Formula, Space group, System, Method, Remark, Result, experimental value
(101)-oriented U₂O₂Te surface, I4/mmm, 7.4 Å film, PBEsol+SOC, -, "largest spin moment on one atom 2.339 μB; largest orbital moment on one atom, in size 2.982 μB", -
(010)-oriented Sn₂BiSbSe₅ surface, Cm, 8.8 Å film, DFT-PBEsol, -, electron affinity 4.46 eV, -
(112̄0)-oriented TiNbCAs surface, P3̄m1, 4.9 Å film, hybrid DFT (HSE06), -, theoretical band gap 0.00 eV, -
(0001)-oriented Mn₂Ga₂Si surface, P3̄m1, 14.9 Å film, MS-B86bl, doubtful: it includes the strain energy of another functional's geometry, surface energy 1.56 J/m², -
Cu₆Zn₆In, C2/m, "In_{Cu}⁰ defect (site 2 of 2), 26-atom cell", HSE03, -, density of states within about 0.4 eV of the Fermi level 0.171 states/eV per atom, -
(010)-oriented Ba₂Bi₂O₂Te₃ surface, C2/m, 8.7 Å film, DFT-PBEsol, -, ionization potential 4.30 eV, -
SrFe₂NAs, Cmcm, "P_{As} defect, 1 in 6", DFT (r2SCAN), -, density of states within about 0.4 eV of the Fermi level 0.552 states/eV per atom; spin polarisation near the Fermi level -13.72 %; net spin moment of the cell 37.31 μB; largest spin moment on one atom 2.830 μB, -
Cd3ZnSe3Te, Cm, "(010) surface, 10.7 Å film", HISS, -, electron affinity 3.82 eV, -
(010)-oriented NbFeGe surface, Pnma, 5.7 Å film, DFT (r2SCAN), -, density of states within about 0.2 eV of the Fermi level 0.753 states/eV per atom, -
TiTa2C2, C2/c, "N substituting for C, 1 in 12", r2SCAN+D3(BJ)-ATM, -, density of states within about 0.4 eV of the Fermi level 0.471 states/eV per atom, -
Ag₂SiTe₃, Cmc2₁, -, DFT (r2SCAN), -, energy of formation -0.10 eV per atom, -
Sr2Au3Al6, P-62m, "(10-10) surface, 6.9 Å film", DFT (r2SCAN), -, mean distance to the nearest neighbour 2.674 Å; distance between the film's outermost nuclei 4.785 Å; shortest distance between two atoms 2.475 Å, -
LaY₅Ir₂O₁₄, C2/m, -, HISS, doubtful, theoretical band gap 1.85 eV, -
güggenite (MgCu₂O₃), -, "F_{O} defect (5-fold site), 8.33% F", r2SCAN+rVV10, -, density of states within about 0.4 eV of the Fermi level 0.380 states/eV per atom, -
6R-tantalum disulfide, -, "Ca_{Ta} defect (site 2 of 2), 1 in 8", OFR2, -, density of states within about 0.4 eV of the Fermi level 0.404 states/eV per atom, -
W3Rh5, Amm2, "Re substituting for W (site 1 of 3), 1 in 12", OFR2, -, density of states within about 0.4 eV of the Fermi level 0.759 states/eV per atom, -
ZrP₂O₆F₂, P3̄m1, "freestanding sheet, 1 layer", r2SCAN+D3(BJ), -, electron affinity 3.41 eV, -
MnCoPt₂Pd₂Ni₁₀, I4/mmm, -, MACE-MPA-0 (machine-learned potential), -, bulk modulus 199 GPa, -
MgNiO₃, R3̄, "Hᵢ⁰ defect, 40-atom cell", DFT (LDA), -, theoretical widest gap near the Fermi level 0.523 eV; theoretical gap between filled and empty levels 0.523 eV, -
Chevrel phase PuMo₆Se₈, -, "V_{Se}⁰ defect (3-fold site), 30-atom cell", DFT-PBEsol, -, density of states within about 0.4 eV of the Fermi level 0.783 states/eV per atom; spin polarisation near the Fermi level 52.02 %; net spin moment of the cell 9.708 μB; largest spin moment on one atom 4.961 μB, -
cubic potassium tantalate, -, "Cd_{K} defect, 1 in 8", DFT-PBEsol, -, theoretical widest gap near the Fermi level 2.271 eV; theoretical gap between filled and empty levels 0.000 eV, KTaO3 (Pm-3m): band gap = 3.5 eV (n-type)
(101)-oriented Hf₄CuGa surface, P4/mcc, 6.1 Å film, r2SCAN+SOC, -, work function 3.77 eV, -
(100)-oriented YScIn₂N₄ surface, I4̄m2, 4.7 Å film, hybrid DFT (HSE06), -, ionization potential 4.32 eV, -
HfTa₃C₂, P3̄m1, "Na_{Hf} defect, 25% Na", DFT-PBEsol, -, density of states within about 0.4 eV of the Fermi level 0.552 states/eV per atom, -